First-principles data

RuH2(PF3)2* dissociation to RuH2(PF3)* and PF3* on Al-precovered, Al-terminated RuAl(100) (7.4 added atoms/nm²) (supercell area of 1.07 nm²) was studied in harmonic transition-state theory on RPBE//rev-vdW-DF2, where its log10 of the forward rate constant in s⁻¹ (200 °C) equals 3.1, its log10 of the forward rate constant in s⁻¹ (300 °C) equals 4.9, its log10 of the forward rate constant in s⁻¹ (400 °C) equals 6.1 and its log10 of the backward rate constant in s⁻¹ (300 °C, per site at unit coverages) equals 5.0.

Within harmonic transition-state theory on rev-vdW-DF2, the reaction Hf(NH2)I2* → Hf(NH)I2* + H* on Hf/N-terminated HfN(100) (remark: this method missed its lab check on barriers; the program warned about an electronic state; the barrier may be too low, as DFT didn't follow the whole path) is found to have a log10 of the forward rate constant in s⁻¹ (200 °C) of 7.7, a log10 of the forward rate constant in s⁻¹ (300 °C) of 8.6, a log10 of the forward rate constant in s⁻¹ (400 °C) of 9.3 and a log10 of the backward rate constant in s⁻¹ (300 °C, per site at unit coverages) of 4.2.

Within harmonic transition-state theory on rev-vdW-DF2, the reaction Ru(C2H5)Cp(CO)* → RuCp(CO)* + C2H5* on Ru(10-11) (remark: this method missed its lab check on barriers; a bond is so stretched that an adsorbate may be little more than its pieces; the barrier may be far too high, as the path may not begin at the reactant's lowest pose; the path may not begin at the reactant's pose) is found to have a log10 of the forward rate constant in s⁻¹ (200 °C) of 2.2, a log10 of the forward rate constant in s⁻¹ (300 °C) of 3.9 and a log10 of the forward rate constant in s⁻¹ (400 °C) of 5.0.

the Ni(111) surface reaction Cp + O → cyclo[CCHCHCHCH] + OH (all species adsorbed) was studied in harmonic transition-state theory on RPBE//rev-vdW-DF2, where its log10 of the forward rate constant in s⁻¹ (200 °C, per site at unit coverages) equals -2.5, its log10 of the forward rate constant in s⁻¹ (300 °C, per site at unit coverages) equals 0.2, its log10 of the forward rate constant in s⁻¹ (400 °C, per site at unit coverages) equals 2.2 and its log10 of the backward rate constant in s⁻¹ (300 °C, per site at unit coverages) equals 7.8.

Within harmonic transition-state theory on rev-vdW-DF2, the reaction HBr* → Br* + H* on Si-terminated C54-TiSi2(111) (remark: this method missed its lab check on barriers; the saddle is mainly another motion than the bond's breaking) is found to have a log10 of the forward rate constant in s⁻¹ (200 °C) of 12.2, a log10 of the forward rate constant in s⁻¹ (300 °C) of 12.2, a log10 of the forward rate constant in s⁻¹ (400 °C) of 12.1, a log10 of the backward rate constant in s⁻¹ (300 °C, per site at unit coverages) of 2.8 and a log10 of the reaction probability per collision from the gas (300 °C) of -0.4.

the elementary step star-C4(ads) → CCC(ads) + C(ads) on Ir(211) (star-C4: three bare carbon atoms around a fourth) was studied in harmonic transition-state theory on r2SCAN+rVV10//rev-vdW-DF2 (remark: the same calculation in rev-vdW-DF2 missed its lab check on barriers; the surface itself rearranges), where its log10 of the forward rate constant in s⁻¹ (200 °C) equals 7.0, its log10 of the forward rate constant in s⁻¹ (300 °C) equals 8.2 and its log10 of the forward rate constant in s⁻¹ (400 °C) equals 9.1.

the surface reaction CHNH_ads → CH_ads + NH_ads over Rh(111) was studied in harmonic transition-state theory on rev-vdW-DF2 (remark: this method missed its lab check on barriers), where its log10 of the forward rate constant in s⁻¹ (200 °C) equals 2.8, its log10 of the forward rate constant in s⁻¹ (300 °C) equals 4.6, its log10 of the forward rate constant in s⁻¹ (400 °C) equals 5.8 and its log10 of the backward rate constant in s⁻¹ (300 °C, per site at unit coverages) equals -1.2.

Within harmonic transition-state theory on rev-vdW-DF2, the reaction cyclo[CCHCHCHCHCH]* → CHCHCHCHCHC* on Si-terminated tetragonal MoSi2(112) (remark: this method missed its lab check on barriers; the surface itself rearranges; a much lower path may exist) is found to have a log10 of the forward rate constant in s⁻¹ (200 °C) of -11.4, a log10 of the forward rate constant in s⁻¹ (300 °C) of -7.3, a log10 of the forward rate constant in s⁻¹ (400 °C) of -4.4 and a log10 of the backward rate constant in s⁻¹ (300 °C) of -0.6.

the reaction CH3C(O)O* → CH2C(O)O* + H* on Mo(110) was studied in harmonic transition-state theory on RPBE//rev-vdW-DF2, where its log10 of the forward rate constant in s⁻¹ (200 °C) equals 5.5, its log10 of the forward rate constant in s⁻¹ (300 °C) equals 6.8, its log10 of the forward rate constant in s⁻¹ (400 °C) equals 7.7 and its log10 of the backward rate constant in s⁻¹ (300 °C, per site at unit coverages) equals 5.3.

CH3C(CH2)(CH3)N_ad → CH3C(CH2)CH3_ad + N_ad on TaN(10-11) (ε phase, N termination) was studied in harmonic transition-state theory on RPBE//rev-vdW-DF2, where its log10 of the forward rate constant in s⁻¹ (200 °C) equals 7.3, its log10 of the forward rate constant in s⁻¹ (300 °C) equals 8.4, its log10 of the forward rate constant in s⁻¹ (400 °C) equals 9.2 and its log10 of the backward rate constant in s⁻¹ (300 °C, per site at unit coverages) equals 5.8.

WOF3(a) → WF3(a) + O(a) on the W(110) facet was studied in harmonic transition-state theory on RPBE//rev-vdW-DF2 (remark: the barrier may be too low, as DFT didn't follow the whole path), where its log10 of the forward rate constant in s⁻¹ (200 °C) equals 5.0, its log10 of the forward rate constant in s⁻¹ (300 °C) equals 6.3, its log10 of the forward rate constant in s⁻¹ (400 °C) equals 7.2 and its log10 of the backward rate constant in s⁻¹ (300 °C, per site at unit coverages) equals 2.8.

*SiHI2 → *SiI2 + *H on NbSi2(10-12) (Si-terminated) was studied in harmonic transition-state theory on RPBE//rev-vdW-DF2, where its log10 of the forward rate constant in s⁻¹ (200 °C) equals 10.9, its log10 of the forward rate constant in s⁻¹ (300 °C) equals 11.2 and its log10 of the forward rate constant in s⁻¹ (400 °C) equals 11.5.